Calculated properties

InSnCu2 (space group P-6m2) by r²SCAN -> D(E) averaged from about 0.4 eV below to about 0.4 eV above EF 0.324 states/eV per atom
Ag1 Al6 Cu1 Ni2 (space group P3m1), +1.5% [0001]/[112̄0] shear strain by MACE-MPA-0 (machine-learned potential) -> strain-induced change in total energy 0.629 meV/atom, shear stress 0.895 GPa
CdAg3 (space group C2/m) by r²SCAN -> volume per atom 18.0 A^3/atom
Ca2NbN3 (space group C2/c), -2% biaxial strain in the (010) plane by PBEsol -> calculated electronic band gap 2.11 eV
PbBiAsSe5 (space group P-1) by r²SCAN+rVV10 -> calculated electronic band gap 1.07 eV
Ba1 Ge3 O4 (space group P6̄2c) by MACE-MPA-0 (machine-learned potential) -> modulus of rigidity (Hill average) 13.22 GPa, isotropic Young's modulus in the Voigt–Reuss–Hill (VRH) scheme 34.21 GPa, second-order elastic constant C11 26.11 GPa, second-order elastic constant C12 17.91 GPa, second-order elastic constant C13 21.99 GPa, second-order elastic constant C33 122.6 GPa
Co1 Ni1 Si2 W2 (space group R3̄m) by r²SCAN -> D(E) averaged from about 0.2 eV below to about 0.2 eV above EF 0.686 states/eV per atom
Ba1 Bi1 O6 Sn1 Sr1 (space group F4̄3m) by HSE06 -> calculated electronic band gap 0.00 eV
Co2 Pt1 W1 (space group P4/mmm) by r²SCAN-L -> formation energy per atom 0.00 eV/atom
Fe6 Mn5 Si1 (space group Immm) by MACE-MPA-0 (machine-learned potential) -> volume per atom 11.0 A^3/atom
LaNi4Ga2Al (space group R-3m) by PBEsol+SOC -> D(E) averaged from about 0.2 eV below to about 0.2 eV above EF 0.630 states/eV per atom
Ga2 Hg1 Mn1 Sr1 (space group P4/mmm) by vdW-DF -> D(E) averaged from about 0.2 eV below to about 0.2 eV above EF 0.383 states/eV per atom, near-EF spin polarization -12.89 %, largest on-site spin moment 1.523 μ_B